At the r2SCAN+D4 level, C5H4N2O3Se2 [P-1] (remark: doubtful) shows a hole mass (harmonic mean over directions) of 2.483 m_e.

According to HSE, tetragonal strontium hafnate [I4/mcm] (+1.5% uniaxial strain along [110], other dimensions held) (remark: doubtful: two programs disagree under PBEsol) has a hole mass (harmonic mean over directions) of 2.028 m_e.

According to r²SCAN, LiTiIrSn [F-43m] (on the lattice of LiHfIrSn) has a hole mass (harmonic mean over directions) of 0.800 m_e, a shear modulus (Hill average) of 57.35 GPa, a Young's modulus (Hill average) of 146.7 GPa, an elastic constant C11 of 162.6 GPa and an elastic constant C12 of 84.18 GPa.

At the GLLB-SC level, TlLi2BiCl6 [R-3] (at 0.5 GPa) shows a hole mass (harmonic mean over directions) of 0.893 m_e.